First-principles data

Crystal & Space group & Theory & Mean Bader basin volume V$_{Bader}$ of Y [Å3] & Mean Bader basin volume V$_{Bader}$ of B [Å3] & Mean Bader basin volume V$_{Bader}$ of Bi [Å3] \\
\hline
cubic Y$_3$BBi & No. 221 & r2SCAN+rVV10 & 18.1 & 23.3 & 48.9 \\